DFT results

Ga3O6Sc (Cm) / DFT-PBEsol / volume 11 Å³/atom